First-principles data

crystal	case	functional	remark	energy required to form the defect in charge state -1 [eV]
interstitial F in amorphous InGaZnO4 (cooled at 270 K/ps)	at a site where it rests at charge -1 as a fluoride ion, with F bonded to Zn at 2.04 Å, In at 2.15 Å, Fermi level at the conduction band minimum, against ½F2	HISS	a learned potential made the glass; not checked against measurements; one site in one model	-4.18
O_i defect in amorphous In-Ga-Zn oxide, cation ratio In:Ga:Zn = 3:1:2	at a site where it rests at charge 0 as a peroxide ion, with O bonded to Zn at 2.02 Å, and O bonded to Zn at 1.93 Å, Ga at 1.98 Å, In at 2.39 Å, Fermi level at the conduction band minimum, against ½O2	HISS	a learned potential made the glass; not checked against measurements, and a related check on crystals missed; a single hole may be bound too weakly; one site in one model	0.34